compound	space group	system	method	volume per atom [A^3/atom]
SrMgGaGe2	I-4m2, no. 119	-	PET-MAD-S 1.6 (machine-learned potential)	22.4
W3MoS4Te4	P3m1	-1% biaxial strain in the (0001) plane	PET-OMAD-S+D3(BJ) (machine-learned potential)	19.2
Al3B3As4Sb2	P3m1, no. 156	-0.75% biaxial strain in the (0001) plane	r²SCAN	19.8
Cd3ZnSe4	R3m	at 2 GPa	r²SCAN	26.3
CsRbSn2O3	R-3m, no. 166	-	HISS	24.7
Zr3NbPd8	C2/m	-	HSE	16.8
MgRh5	R32	at 12 GPa	LDA	13.0
MgHfIrIn	F-43m, no. 216	-	HSE	17.6